crystal & symmetry & case & functional & remark & result \\
\hline
RbH₃FPO₄ & Pna2₁ & - & r²SCAN & without LO-TO splitting & highest zone-center phonon 2853 cm-1 \\
ordered CuSiAs₁.₅P₀.₅ & C2 & T/K = 300 & r²SCAN & - & median free path (heat carriers) 98 nm; median speed (heat carriers) 2.4 km/s; median lifetime (heat carriers) 33 ps \\